Simulation summary

Formula & Space group & Functional & Result \\
\hline
FrYZnTe3 & Cmcm & r2SCAN+rVV10 & mean Bader charge (Fr) 0.79 e; mean Bader charge (Y) 1.87 e; mean Bader charge (Zn) 0.53 e; mean Bader charge (Te) -1.07 e \\
Pb2Cd(BO3)2 & C2/m & r2SCAN & distance to the next valence band 0.13 eV \\